{"formula": "rhombohedral WSTe", "sg": "#160", "case": "freestanding sheet, 1 layer", "xc": "evGW0@r²SCAN", "theoretical smallest direct gap [eV]": 2.656}
{"formula": "orthorhombic MgPt4Ni2Pd2", "sg": "#44", "xc": "GGA-PBEsol", "mean distance from Ni to its 12 nearest neighbours [Å]": 2.691}
{"formula": "orthorhombic TaNbCu2Al2", "sg": "#38", "case": "neutral Cu vacancy defect (v_Cu) (site 3 of 3), 36-atom cell, from the pure elements", "xc": "MACE-MPA-0 (machine-learned potential)", "defect formation energy [eV]": 1.54}
{"formula": "tetragonal TaAuAl(001) surface", "sg": "#129", "case": "8.7 Å film", "xc": "r²SCAN", "density of states within about 0.2 eV of the Fermi level [states/eV per atom]": 0.411}
{"formula": "LaPd2SbP", "sg": "P4/nmm", "case": "(100) surface, 8.9 Å film", "xc": "PET-OMat-S (machine-learned potential)", "surface energy [J/m2]": 0.78}
{"formula": "orthorhombic TaNiGe(001) surface", "sg": "#62", "case": "7.1 Å film", "xc": "HSE", "remark": "doubtful: it includes the strain energy of another functional's geometry", "surface energy [J/m2]": 2.71}
{"formula": "CaCu4Zn2", "case": "slab cut parallel to the (101) plane, about 8 Å thick (on the ordered crystal's own axes), with Au for the outermost Cu", "xc": "DFT-LDA", "remark": "doubtful", "density of states within about 0.2 eV of the Fermi level [states/eV per atom]": 0.345}
{"formula": "tetragonal Y2RuNi3P4", "sg": "#115", "case": "substitutional S on the P site (S_P) (site 2 of 3), 1 in 16", "xc": "r²SCAN", "lattice constant a [Å]": 3.991, "lattice constant c [Å]": 9.149, "mean distance from the doped site to its 4 nearest neighbours [Å]": 2.274, "change in volume per atom [%]": 0.363}
{"formula": "rhombohedral V3Mo3Si2(10-10) surface", "sg": "#155", "case": "3.9 Å film", "xc": "HSE", "work function [eV]": 4.15}
{"formula": "Zr3GaO", "sg": "Cmcm", "case": "(100) surface, 5.2 Å film", "xc": "HSE", "remark": "doubtful: it includes the strain energy of another functional's geometry", "surface energy [J/m2]": 1.91}
{"formula": "monoclinic Au7AgIn2Sn2", "sg": "#12", "case": "substitutional Sb on the Sn site (Sb_Sn), 1 in 4", "xc": "GGA-PBEsol", "remark": "doubtful", "density of states within about 0.4 eV of the Fermi level [states/eV per atom]": 0.337}
{"formula": "cubic BaPtGa(001) surface", "sg": "#198", "case": "6.8 Å film", "xc": "AM05", "remark": "doubtful: it includes the strain energy of another functional's geometry", "surface energy [J/m2]": 0.89}
{"formula": "K2AuCoO4", "sg": "Amm2", "xc": "r²SCAN", "net moment [μB/atom]": 0.25}
{"formula": "orthorhombic MoPtPd(110) surface", "sg": "#44", "case": "11.2 Å film", "xc": "HISS", "density of states within about 0.2 eV of the Fermi level [states/eV per atom]": 0.552}
{"formula": "orthorhombic BeZn4Se3Te2", "sg": "#44", "case": "substitutional Li on the Zn site (Li_Zn) (site 2 of 4), 1 in 12", "xc": "MACE-MPA-0 (machine-learned potential)", "substitution energy [eV]": -0.52}
{"formula": "HfTa4Si3", "sg": "I4/mcm", "case": "(101) surface, 6.8 Å film", "xc": "HISS", "theoretical band gap [eV]": 0.00}
{"formula": "tetragonal CaScPt2Al(100) surface", "sg": "#119", "case": "6.2 Å film", "xc": "rev-vdW-DF2", "density of states within about 0.2 eV of the Fermi level [states/eV per atom]": 0.553}
{"formula": "rhombohedral ScPO3", "sg": "#160", "xc": "SOGGA11", "elastic constant C44 [GPa]": 7.68, "Poisson's ratio (Hill average)": 0.384, "longitudinal speed of sound in a polycrystal [km/s]": 5.963, "transverse speed of sound in a polycrystal [km/s]": 2.584, "elastic Debye temperature [K]": 348.5}
{"formula": "SrSn2Te3", "sg": "C2/m", "case": "(010) surface, 20.5 Å film", "xc": "HSE", "theoretical band gap [eV]": 0.44}
{"formula": "rhombohedral CaYPS", "sg": "#160", "xc": "HSE", "theoretical band gap [eV]": 1.24}
{"formula": "NiSb2O6", "sg": "P42/mnm", "case": "(100) surface, 7.0 Å film", "xc": "GGA-PBEsol", "ionization energy [eV]": 6.72}
{"formula": "orthorhombic CaPbMoO5", "sg": "#44", "xc": "DFT-LDA", "remark": "doubtful: it includes the strain energy of another functional's geometry", "energy of mixing from Pb2MoO5 and Ca2MoO5 in the I4mm structure [meV/atom]": -4.691}
{"formula": "tetragonal YHfIr2(110) surface", "sg": "#123", "case": "6.8 Å film", "xc": "DFT-LDA", "density of states within about 0.2 eV of the Fermi level [states/eV per atom]": 0.559}
{"formula": "cubic USi3", "sg": "#221", "xc": "GGA-PBEsol", "lattice constant a [Å]": 3.985, "lab value": "a = 4.04 Å (Cu3Au type)"}
{"formula": "tetragonal Ti4Rh8Ni3Pd", "sg": "#139", "xc": "PET-OMat-S (machine-learned potential)", "bulk modulus [GPa]": 210}
{"formula": "orthorhombic Ba3Ag5(010) surface", "sg": "#63", "case": "11.6 Å film", "xc": "r²SCAN", "remark": "doubtful", "density of states within about 0.2 eV of the Fermi level [states/eV per atom]": 0.501}
{"formula": "tetragonal CaAu2GaAl", "sg": "#129", "xc": "MACE-MPA-0 (machine-learned potential)", "remark": "without LO-TO splitting", "top optical phonon [cm-1]": 264}
{"formula": "LaRh2", "sg": "P63/mmc", "case": "(10-10) surface, 4.6 Å film", "xc": "r²SCAN+SOC", "work function [eV]": 2.61}
{"formula": "orthorhombic Ba2SeTe(001) surface", "sg": "#59", "case": "9.6 Å film", "xc": "HSEsol", "theoretical smallest direct gap [eV]": 2.392}
{"formula": "tetragonal AuAg2SiSe4(100) surface", "sg": "#121", "case": "11.5 Å film", "xc": "GGA-PBEsol", "electron affinity [eV]": 5.67}
{"formula": "monoclinic GaAl5P3As3", "sg": "#6", "case": "neutral Al vacancy defect (v_Al) (site 2 of 5), 24-atom cell", "xc": "HSE", "theoretical widest gap near the Fermi level [eV]": 1.242, "theoretical gap between filled and empty levels [eV]": 0.000}
{"formula": "TaNb3O8", "sg": "Immm", "case": "(001) surface, 10.5 Å film", "xc": "r²SCAN", "theoretical band gap [eV]": 0.00}